Calculated properties

r²SCAN+rVV10 gives a C atom (bonded to 3 H and C; 1.8 Å above the adsorbate-free surface's top heavy atom) of intact adsorbed GaEt3 on clean m-ZrO2(-111) (coverage 0.75 per nm²) a minimum C–H bond length of 1.09 Å, a maximum C–H bond length of 1.10 Å and a C–C bond length of 1.53 Å.

r²SCAN+rVV10 predicts that a C atom (in C6H18N3O3Zr; bonded to 3 H and N; one of 5 alike) of the adsorbed product of the step O-Zr(NMe2)3* + O3 → O-Zr(NMe2)2(NMeCH2-OOOH)* (earlier: Zr(NMe2)4 binds at O-H and loses NMe2 as HNMe2) on (101) surface of α-cristobalite SiO2 with a single-silanol density of 4.9 nm⁻² (coverage 0.61 per nm²) (remark: the product may have lower forms) has a minimum C–H bond length of 1.09 Å, a maximum C–H bond length of 1.10 Å, a d_C-N of 1.47 Å and a vertical offset Δz from the highest non-H atom of the pre-adsorption surface of 2.9 Å.